Task: estimate the BEEF-vdW result for the (001) surface of MgIn8 in I4/mmm (9.8 Å film) (remark: doubtful).
Answer: density of states within about 0.2 eV of the Fermi energy 0.438 states/eV per atom

Q: What does WC give for Sc replacing Co in full-Heusler Co2MnSi (1 in 16) (remark: doubtful: the average over energy may be far from the value at the Fermi level itself, and can even change the other way)?
A: The density of states within about 0.4 eV of the Fermi energy is 0.415 states/eV per atom and the spin polarization ratio near the Fermi energy is 30.42 %.